Simulation summary

rhombohedral GaCa2SbO6 (11-20) [R-3] by DFT-r2SCAN → VBM depth below vacuum 6.38 eV
triclinic SrZnFeP2O8 (010) [P-1] by DFT-r2SCAN → VBM depth below vacuum 4.43 eV
orthorhombic AlGe (101) [Pbca] by DFT-r2SCAN → VBM depth below vacuum 4.49 eV
Lu2S3 [Fddd], (100) surface by DFT-r2SCAN → VBM depth below vacuum 5.62 eV